Simulation summary

| compound | symmetry | system | functional | result |
|---|---|---|---|---|
| Ga2Al2SbPAs2 | Aem2, no. 39 | -1.5% biaxial strain in the (010) plane | MACE-MPA-0 (machine-learned potential) | strain energy per atom 4.711 meV atom⁻¹; mean in-plane stress σ_∥ (positive = tensile) -2.117 GPa |
| Hf3ZrO8 | P1, no. 1 | +1% biaxial strain in the (001) plane | GGA-PBEsol | atomic volume 11.1 Å^3/atom |